* a Ga vacancy near the interface of Al2SiO5 on GaN(0001), 6.1 Å into the GaN from interface 1, the Ga face, (0001), of GaN against Al2SiO5, at a site bonded to 4 N: hybrid DFT (HSE06) (remark: one site in one model; the defect moves or rebonds away from this site; this method missed its lab check) isotropic part of the 14N hyperfine tensor at the atom with the largest spin, charge state +4 33.5 MHz
* Ga vacancy near the interface of SiO₂ on the polar faces of GaN, 3.9 Å into the GaN from interface 2 (N-face (000-1) GaN against SiO₂), site bonded to 4 N: hybrid DFT (HSE06) (remark: one site in one model; the defect moves or rebonds away from this site; this method missed its lab check) isotropic part of the 14N hyperfine tensor at the atom with the largest spin, charge state +4 34.0 MHz
* Ga at the Si site near the Si₃N₄-on-Al₀.₂₅Ga₀.₇₅N polar-face interfaces, d = 1.7 Å into a-Si₃N₄ from the metal-polar (0001) Al₀.₂₅Ga₀.₇₅N interface (#1), 4 N nearest neighbours: hybrid DFT (HSE06) (remark: one site in one model; this method missed its lab check) isotropic part of the 14N hyperfine tensor at the atom with the largest spin, charge state 0 24.4 MHz
* Al vacancy near the interface of Al₀.₅Ga₀.₅N strained in-plane to the GaN(0001) lattice, 1.0-Å depth in Al₀.₅Ga₀.₅N relative to interface 2, where Al₀.₅Ga₀.₅N meets the (000-1) N-face of GaN, 4 bonds to N: hybrid DFT (HSE06) (remark: one site in one model; the defect moves or rebonds away from this site; this method missed its lab check) isotropic part of the 14N hyperfine tensor at the atom with the largest spin, charge state +4 30.5 MHz